Simulation summary

PET-OMat-S (machine-learned potential) predicts that TiV4W (space group F-43m) has an atomic volume of 14 Å³ per atom.
r2SCAN gives PbGaIO6 (space group P312, trigonal) (+0.5% biaxial strain parallel to (0001)) an atomic volume of 14 Å³ per atom.
PET-MAD-S 1.6 (machine-learned potential) gives ZnMgSeS (space group P1, triclinic) an atomic volume of 22 Å³ per atom.
PBEsol gives BaAs (space group P-6m2, hexagonal) an atomic volume of 35 Å³ per atom.